Computed values

Co2 Fe1 (C2/m), (001) face, 4.0 Å thick / HISS (remark: doubtful) / electron work function 4.2 eV
Hf1 Rh6 Ti1 (P4/mmm), sodium incorporated on the hafnium sublattice (Na(Hf)), 1 in every 4 substituted / DFT (PBEsol) / energy of substitution 4.7 eV
Co1 Ge2 Ni3 Si2 (Amm2), aluminum incorporated on the cobalt sublattice (Al(Co)), 1 in every 4 substituted / DFT (r2SCAN) / unit cell dimension a 3.132 Å / unit-cell edge length b 6.626 Å / cell parameter along the c axis 9.481 Å / doped-site bond distance d_avg, averaged over the 6 nearest neighbours 2.547 Å / relative change in volume per atom 2.282 %
Nb1 O8 Ti1 V2 (Pm) / DFT (PBEsol) / density of states within about 0.4 eV of the Fermi energy 0.381 states/eV per atom / DOS spin polarization near EF 78.93 % / largest single-site spin moment (m_max) 1.246 μ_B
Hf1 In1 N1 Ti1 (P-3m1), (11-20) face, 7.9 Å thick / DFT (PBEsol) (remark: doubtful) / density of states within about 0.2 eV of the Fermi energy 0.591 states/eV per atom
Al2 C2 V3 W1 (P3m1), niobium incorporated on the vanadium sublattice (Nb(V)) (site 3 of 3), 1 in every 12 substituted / HSE12 / density of states within about 0.4 eV of the Fermi energy 0.380 states/eV per atom
Ni9 Sb1 Ti2 (P4/mmm), neutral boron at an interstitial site (B(i)), relative to the pure elements, supercell of 48 atoms / hybrid DFT (HSE06) (remark: doubtful: it includes the strain energy of another functional's geometry) / formation enthalpy 0.0 eV
C4 Hf2 Ti3 (C2/m), oxygen incorporated on the carbon sublattice (O(C)) (next to 1 Hf and 5 Ti), 1 in every 12 substituted / DFT (r2SCAN) / density of states within about 0.4 eV of the Fermi energy 0.301 states/eV per atom
O8 Ti3 Zn2 (C2/m), antimony incorporated on the zinc sublattice (Sb(Zn)), 1 in every 4 substituted / DD-RSH-CAM / calculated largest eigenvalue gap in the neighborhood of the Fermi level 2.375 eV / calculated energy gap between occupied and unoccupied states 2.375 eV / M_tot per cell 1 μ_B / largest single-site spin moment (m_max) 0.365 μ_B
Ga3AlPAs3 (Pc), Sn substituting for Al, 1 in 4 / TM (remark: doubtful: it includes the strain energy of another functional's geometry) / energy of substitution 1.0 eV
Na1 Rh1 S2 (P-3m1), (11-20) face, 9.0 Å thick / hybrid DFT (HSE06) / VBM depth below vacuum 5.2 eV
B1 MgO, arsenic incorporated on the magnesium sublattice (As(Mg)), 1 in every 27 substituted / AM05 (remark: doubtful: it includes the strain energy of another functional's geometry) / energy of substitution 7.6 eV
Mo2 S5 Se5 W3 (Cm) / r²SCAN+D3(BJ) / volume 19 Å³/atom
Au1 Mg1 Pd1 Zn1 (F-43m) / rMS-RPBEl / density of states within about 0.2 eV of the Fermi energy 0.310 states/eV per atom / Fermi-surface average of vF 11.23 10⁵ m/s
S8 Ta1 Zr3 (R-3m), sheet, 3L / HSE12 / electron work function 5.2 eV
Ag1 Au3 Bi2 In2 Sn2 (P3m1) / DFT (r2SCAN) / density of states within about 0.4 eV of the Fermi energy 0.384 states/eV per atom